DFT results

1. VPd5Te (P4/mmm), +0.75% uniaxial strain along [001]: GGA-PBEsol length of lattice vector a 3.869 Å, cell parameter along the c axis 7.681 Å, crystal density 10.27 g/cm³, average distance from each atom to its closest neighbor 2.722 Å, minimum distance from V to its nearest neighbors 2.721 Å, longest V–X distance (X = first-shell neighbor) 2.736 Å